Computed values

PET-OMat-S (machine-learned potential) predicts that Mg2NbIr [F-43m] has a min. optical phonon freq. at Γ (imag. as negative) of 132.3 cm^-1.

r2SCAN+rVV10 predicts that Sn2S3 [R-3, #148] has a conduction-band effective mass of 0.70 m0.

HSE06 hybrid DFT predicts that Ca2AgAu3Ge2S4Se4 [P2, #3] (remark: doubtful: the cell and its end members may not have kept one structure) has an energy relative to the composition-weighted average of CaAu2GeS2Se2 and CaAg2GeS2Se2 in their C2 forms of 3.861 meV per atom.

HSE06 hybrid DFT gives the (10-10) surface of NaIrS2 [P-3m1] (6.3 Å film) an electron affinity of 4.40 eV.

rev-vdW-DF2 gives Sc-site Bi (BiSc) (next to 3 Si and 3 Te) in Sc8Si3Te4Se [R-3m, #166] (1 in 16) a DOS within ~0.4 eV of E_F of 0.355 states/eV per atom.

r2SCAN meta-GGA predicts that SrGeV2O8 [C2/m, #12] has a formation energy per atom of -2.61 eV per atom.

HSE06 hybrid DFT predicts that a neutral vacancy on the Al sublattice (VAl) (site 1 of 4) in Al7PSb6 [I-4m2, #119] (28-atom cell, from the pure elements) (remark: doubtful: it includes the strain energy of another functional's geometry) has an energy of formation of 3.31 eV.

DFT (PBEsol) predicts that the RhSn2(101) surface [I4/mcm, #140] (10.6 Å film) has a surface energy σ of 1.00 J/m2.

DFT (PBEsol) predicts that Ti4Al5 [I4/mmm, #139] has a DOS within ~0.4 eV of E_F of 0.779 states/eV per atom.

DFT (PBEsol) gives Mo5B2P [I4/mcm, #140] a calculated band gap of 0.00 eV.

r2SCAN meta-GGA gives TaMnPt2 [I4/mmm, #139] (remark: doubtful: it includes the strain energy of another functional's geometry) a formation energy per atom of -0.67 eV per atom.

HSE06 hybrid DFT predicts that vanadium-site Li (Li_V) (12-fold site) in V3B2 [P4/mbm, #127] (1 in 18) has a DOS within ~0.4 eV of E_F of 0.289 states/eV per atom.